- BaNd2NiO5 (Immm), (013) surface: r²SCAN+U specific surface energy 0.96 J m⁻²
- RuIr7 (Fm-3m, cubic), (211) facet: r2SCAN meta-GGA specific surface energy 3.07 J m⁻²